Ta3Ge (P42/n), dilute Te solute / r²SCAN / enthalpy of solution of Te substituting for Ge 0.57 eV / heat of solution of tellurium on the germanium sublattice at the solubility limit 1.38 eV / relaxation volume of Te on the Ge site 6.9 Å³ / binding energy E_bind of the Te–vacancy pair (Te on the Ge sublattice) 0.96 eV